{"compound": "AgCu₄Al₂ (100)", "space_group": "I4/mmm", "system": "thickness t = 4.5 Å", "method": "PET-OMat-S (machine-learned potential)", "surface energy [J/m^2]": 1.4}
{"compound": "UCuBi2", "space_group": "P4/nmm", "system": "(100) surface, 4.5 Å film", "method": "DFT-LDA", "remark": "not the ground state; doubtful", "surface energy [J/m^2]": 0.9}
{"compound": "Zr₅Te₄ (001)", "space_group": "I4/m", "system": "thickness t = 3.8 Å", "method": "HISS", "remark": "doubtful: it includes the strain energy of another functional's geometry", "surface energy [J/m^2]": 1.1}
{"compound": "Sr₂Rh₃Sb₄ (110)", "space_group": "Fmmm", "system": "thickness t = 10.3 Å", "method": "vdW-DF3-opt2", "remark": "doubtful: it includes the strain energy of another functional's geometry", "surface energy [J/m^2]": 1.0}
{"compound": "LaAgSeTe", "space_group": "R-3m", "system": "(11-20) surface, 4.7 Å film", "method": "DFT-LDA", "remark": "doubtful: it includes the strain energy of another functional's geometry", "surface energy [J/m^2]": 0.5}
{"compound": "La₂Zr₃Zn₂ (11-20)", "space_group": "R3m", "system": "thickness t = 12.7 Å", "method": "HSE06 hybrid DFT", "remark": "doubtful: it includes the strain energy of another functional's geometry", "surface energy [J/m^2]": 1.2}
{"compound": "Co2AgCu2Al5", "space_group": "Cm", "system": "(010) surface, 6.0 Å film", "method": "PET-OMat-S (machine-learned potential)", "surface energy [J/m^2]": 1.4}
{"compound": "WSi (001)", "space_group": "P4/nmm", "system": "thickness t = 11.2 Å", "method": "mBEEF", "remark": "doubtful: it includes the strain energy of another functional's geometry", "surface energy [J/m^2]": 4.2}